Simulation summary

hexagonal wurtzite-phase CdSe, space group P6₃mc (No. 186), with In on 6.25% of the Cd sites (1.1×10^21 cm^-3) (ordered neutral dopants, r2SCAN+rVV10 lattice parameters of the pristine host, spin-orbit coupling neglected) was studied in DFT (r2SCAN) (remark: not checked against measurements), where its spectral weight kept by the unfolded band (at the Fermi surface) equals 61 %, its share of the band on In (at the Fermi surface) equals 28 % and its share of the band on the replaced atom before doping (at the Fermi surface) equals 2.9 %.